At the r2SCAN meta-GGA level, NiSmGe (space group Pnma, no. 62) shows a ΔH_f of -0.78 eV atom⁻¹.